Calculations on *C₂H₅ + *O → *C₂H₄ + *OH on Ni(111) with r2SCAN+rVV10//rev-vdW-DF2 (remark: the same calculation in rev-vdW-DF2 missed its lab check) yield a barrier height from the separately adsorbed reactants of 0.93 eV. With HSE06 on r2SCAN geometries, we obtain for an O atom (bonded to 1 In, 1 Ga and 2 Zn; 3.41 Å from the defect) at interstitial H (charge -1; as H on metal; nearest metals Zn at 1.7 Å, In at 1.8 Å, Ga at 2.5 Å, Zn at 3.3 Å and Zn at 3.3 Å) in a-InGaZnO₄ (cooling rate 270 K/ps) (remark: such values missed their lab check; a learned potential made the glass; usually not the lowest form at this charge) a C_Q (e²qQ/h) of ¹⁷O of -3.99 MHz. With ωB97M-V without VV10//ωB97X-D3(BJ), we obtain for gaseous BMeF2 (name: difluoro(methyl)borane) (remark: not checked against measurements) a rotationally averaged electronic polarisability in the static limit of 4.18 Å³. Calculations on the reaction CH3CCH* → CH2CCH* + H* on Al/Ir-terminated IrAl(110) with RPBE//rev-vdW-DF2 (remark: not checked against measurements) yield a reaction energy with each species adsorbed separately of 0.16 eV. Calculations on a surface O atom (bonded to 3 Zr; 2.3 Å below the surface's top heavy atom; one of 6 alike) of hydroxylated m-ZrO₂(1̄11) with 2.3 terminal OH, 2.3 bridging OH and 2.3 H₂O per nm² with r2SCAN+rVV10 yield a minimum O–Zr bond length of 2.06 angstrom and a longest O-Zr bond distance of 2.16 angstrom. With ωB97M-V//ωB97X-D3(BJ), we obtain for gaseous Bi(OH)2 (name: dihydroxobismuth) a cation energy change on optimisation from the neutral molecule's geometry of -0.47 eV and a negative-ion energy change on relaxing from the neutral's geometry of -0.25 eV. Calculations on Sb-substituted AlN in the layered hexagonal phase, kept flat, with Sb at 16.7% cation-site occupancy (zero stress, one Al₄₀Sb₈N₄₈ special quasirandom structure (SQS)) with r2SCAN+rVV10 (remark: not checked against measurements) yield an a lattice parameter of 3.425 angstrom and a cell length c of 4.267 angstrom. Calculations on an O atom (bonded to 1 In and 2 Zn; to 1 In and 3 Zn without the defect; 3.58 Å from the defect) at an O vacancy (charge 0; the missing O was bonded to 1 Ga and 3 Zn; nearest metals Zn at 1.5 Å, Zn at 1.6 Å, Zn at 1.9 Å, Ga at 2.6 Å and Zn at 3.1 Å) in amorphous In-Ga-Zn oxide (In:Ga:Zn = 1:3:6) with LAK on r2SCAN geometries (remark: such values missed their lab check; a learned potential made the glass; includes a lasting rearrangement of the glass) yield a C_Q (e²qQ/h) of ¹⁷O of 3.61 MHz. Calculations on gaseous SbFCl2⁺ (doublet, cation of: dichlorofluoroantimony) with ωB97X-D3(BJ) yield a d(Sb–F) of 1.851 angstrom, a Sb–Cl distance (center to ligand) of 2.241 angstrom, a Cl-Sb-Cl bond angle of 111 ° and a θ_Cl-Sb-F of 104 °. Calculations on the reactant complex of the gas-phase oxidative addition MoCl4 + NH3 → MoH(NH2)Cl4 (triplet) with ωB97X-D3(BJ) yield a length of the N–H bond that is cleaved in the reaction of 1.02 angstrom, a N–H Mayer BO (bond cleaved in the reaction) of 0.96, a Mo–N distance (bond formed in the reaction) of 2.27 angstrom, a Mayer bond order of the Mo–N bond formed in the reaction of 0.43, a Mo–H distance (bond formed in the reaction) of 2.79 angstrom and a Mayer bond order of the Mo–H bond formed in the reaction of 0.00. With PBE0-D3(BJ)//ωB97X-D3(BJ), we obtain for the gas-phase dissociative electron attachment e⁻ + HfCl3(OAc) → HfCl3⁻ + OAc (remark: not checked against measurements) a thermochemical threshold Eth(0 K) of 4.26 eV. Calculations on a Ca atom occupying an In lattice site (CaIn) in bixbyite In₂O₃ in Ia3̄ (defect charge 0, S = 1/2, In position (6 × O, d_avg = 2.18 Å), ~C1 point symmetry) with DD-PBE0 on HSE06 geometries (remark: a lower, rearranged state exists) yield a total calcium spin population of 0.00 electrons, a total indium spin population of -0.03 electrons and a total oxygen spin population of 1.03 electrons. Calculations on the H–H complex (Hᵢ–Hᵢ) in MgO in Fm3̄m (charge 0, C3v symmetry, local vibrational mode: the 2nd highest of 4, a hindered rotation of H2, far from harmonic, 2-fold degenerate) with r²SCAN (remark: the structure may be metastable in r2SCAN; the structure changed as it relaxed) yield a fraction of the mode's kinetic energy on the other of the two defect H atoms of 0.78 and a fraction of the mode's kinetic energy on one of the two H atoms of the defect of 0.21. With transition-state theory on HSE06-D3(BJ)//r2SCAN+rVV10, we obtain for the reaction O-[C6H15Si]* + MoO2Cl2 → O-MoOCl2(O[C6H15Si])* at a full inhibitor layer of butyl(dimethylamino)dimethylsilane (bound by SiMe2(nBu)(NMe2) + H* → SiC6H15* + C2H7N; 2.1 per nm²) on a-SiO₂ (4.1 OH/nm²) (in-plane cell area 1.45 nm², pressure of the gas 10 Pa) (remark: not checked against measurements; one patch of a glass that a learned potential made; the product can fall back, so it assumes a further step that takes 1 s; the slab has a lower form; with estimated vibrations) a log10 of the net turnover frequency in s⁻¹ at 250 °C, neglecting competing reactions of -13.8, a log10 of the net turnover frequency in s⁻¹ at 400 °C, neglecting competing reactions of -10.8 and a log10 of the net turnover frequency in s⁻¹ at 550 °C, neglecting competing reactions of -10.1. With scalar-relativistic r2SCAN, we obtain for the B–Cs pair (neutral atoms, isolated) (most stable electronic state found) an ε_HOMO(R = 0.6 Å) of -2.43 eV, an ε_HOMO(R = 0.7 Å) of -2.51 eV, an ε_HOMO(R = 0.8 Å) of -3.11 eV, an ε_HOMO(R = 0.9 Å) of -3.02 eV, an ε_HOMO(R = 1 Å) of -3.45 eV and an ε_HOMO(R = 1.1 Å) of -3.58 eV. Calculations on gaseous Cu(OAc) (name: (acetato)copper) with r2SCAN-D4//ωB97X-D3(BJ) (remark: not checked against measurements) yield an EA_vert of 1.08 eV, an adiabatic electron affinity (rearranged anion) of 1.37 eV and a VDE of the rearranged anion of 2.14 eV.